First-principles data

hydrogen diffusion along the CSL heterointerface of Cu(111) and Ti(0001) (surface cell ratio 4:3, misorientation 30°, Ti strain ε1 = -0.6%, ε2 = -0.6%) was studied in r2SCAN (remark: this method missed its lab check; an idealized interface; the defect probably lies lower away from the interface), where its energy of the interstitial H above the most stable state of H there equals 0.00 eV.